Simulation summary

| Formula | Symmetry | Case | Functional | Remark | Result |
|---|---|---|---|---|---|
| orthorhombic Ag5Si | No. 38 | ε = +3% along [100], all other strain components zero | GGA-PBEsol | - | calculated band gap 0.0 eV |
| Ta11Cr | Cmmm | - | PET-OMat-S (machine-learned potential) | - | bulk modulus 189 GPa |
| tetragonal Zn2NiCo11Ru2 | No. 139 | - | GGA-PBEsol | - | calculated band gap 0.0 eV |
| monoclinic Pt2WSe4STe | No. 8 | - | BLYP | doubtful: it includes the strain energy of another functional's geometry | formation energy -0.2 eV/atom |